With r2SCAN+rVV10, we obtain for I-42d CuGaS2(110) on I4/mmm Rb2CaH4(001) an interface separation energy of 0.46 J m⁻², a d_min (film–substrate) of 1.58 Å and an interface dipole Δ of 1.55 eV.
Calculations on an Y(0001) coating on CoSi(110) (FeSi type) with r2SCAN+rVV10 yield an equilibrium interface separation d_eq of 1.77 Å.